Computed values

With r2SCAN ΔSCF on r2SCAN+rVV10 geometries, we obtain for a surface W atom (bonded to 10 W, and to O and C of the adsorbate; 0.1 Å above the adsorbate-free surface's top heavy atom; one of 3 alike) beside intact adsorbed W(CO)6 on clean W(110) (coverage 0.88 × 10¹⁴ cm⁻²) (remark: its lab check passed, but had no case like this; partly dissociated, with a bond stretched by over 18%; at best metastable, as a reacted form is lower) an EB(W 4f7/2) (EF = 0, calibrated to one experimental line) of 31.51 eV, a XPS chemical shift of W 4f7/2 from the substrate component of 0.12 eV, a W 4f7/2 initial-state shift vs. the substrate line of 0.24 eV and a final-state relaxation term in BE(W 4f7/2) − BE(substrate W 4f7/2) of -0.12 eV.